First-principles data

compound	space group	method	atomic volume [A^3/atom]
SrCdIn	#44	N12	28.5
MgIn2ZrN4	#121	TM	14.9